First-principles data

Calculations on the recoil ejection of H from the surface of fully H-terminated Si(111) surface dosed with a further 3.5 H atoms per nm² (PKA: outermost H with 1 H–Si bond to the surface, direction: outward normal, cell: 1.15 nm², temperature: 0 K) with r²SCAN yield a H–Si bond length to the surface before the recoil of 1.48 Å and a QTAIM charge of the kicked H atom prior to the kick of -0.61 e.